r2SCAN meta-GGA run on Ag2HgSiSTe3 (Cm) finished: volume = 29.4 Å³/atom
r²SCAN+D3(BJ) run on HfZr2Se2Te4 (Cm) finished: volume = 29.2 Å³/atom
PET-MAD-S 1.6 (machine-learned potential) run on SnGe₅SeTe₅ (P1), Cu atom occupying a Sn lattice site, 1 out of 4 finished: substitution energy = 0.32 eV
rVV10 run on NaSrAs(110) (F4̄3m), slab thickness = 15.1 Å finished: electron affinity = 3.07 eV